Task: estimate the r2SCAN result for Ni₂CuGa [No. 225].
Answer: interband ε2 at 0.5 eV 36, interband ε2 at 0.75 eV 19, interband ε2 at 1 eV 22, interband ε2 at 1.25 eV 20, interband ε2 at 1.5 eV 15 and interband ε2 at 2 eV 13

Q: What does r2SCAN+rVV10 give for Ba₂Hf₃S₈ [No. 12]?
A: The distance between the nearest hafnium and sulfur atoms is 2.49 Å and the distance between the nearest barium and sulfur atoms is 3.06 Å.

Task: estimate the r2SCAN result for YTaPt₂Sn₂ [No. 31].
Answer: elastic modulus c44 66.0 GPa, elastic modulus c55 70.7 GPa and elastic modulus c66 55.2 GPa

Task: estimate the r2SCAN result for CrHfN₂ [No. 141].
Answer: Cr 3d electron count per atom (filled states) 4.5, occupied Cr 3d band center relative to the Fermi level -3.14 eV, Hf 5d electron count per atom (filled states) 2.2, occupied Hf 5d band center relative to the Fermi level -5.34 eV, N 2p electron count per atom (filled states) 4.2 and occupied N 2p band center relative to the Fermi level -5.48 eV

Q: What does r2SCAN shifted to the HSE06 gap give for Sr₂Zn₃(PO₄)₂(TeO₃)₂ [No. 14]?
A: The principal refractive index at 589 nm (axis nearly normal to the ab plane) is 1.78, the 589 nm refractive index along an indicatrix axis inclined at 8° to a is 1.86 and the b-axis refractive index at 589 nm is 1.88.

Q: What does r2SCAN give for MgHf₅Zn₆ [No. 71]?
A: The average QTAIM charge of Mg is 1.57 e, the average QTAIM charge of Hf is 1.07 e and the average QTAIM charge of Zn is -1.15 e.

Task: estimate the HSE06 result for Fr₂TlYF₆ [No. 225].
Answer: calculated VBM–CBM gap 6.0 eV

Q: What does r2SCAN+U give for CsRb2CrO4 [I-42m]?
A: The valence-band hole effective mass within the ab plane is 12 mₑ and the effective hole mass along the crystallographic c axis is 7.0 mₑ.

Task: estimate the r2SCAN result for iridium-193 Mössbauer spectra of Nb₅Ir₄Zn [No. 123].
Answer: average Mössbauer isomer shift (IS) referenced to iridium metal 1.11 mm/s

Task: estimate the r2SCAN result for ScTaCr₄ [No. 216].
Answer: elastic modulus c11 297 GPa, elastic modulus c12 164 GPa and elastic modulus c44 86.6 GPa

Task: estimate the r2SCAN result for Ba3Pt2Zn2 [Immm].
Answer: calculated SOC-corrected band gap 0.00 eV

Q: What does r2SCAN give for NdCu₄Au [No. 216]?
A: The plasma frequency is 3.25 eV, the Fermi-surface rms average of vF is 4.20 ×10⁵ m/s and the resistivity–mean free path product (ρλ) is 22.0 ×10⁻¹⁶ Ω m².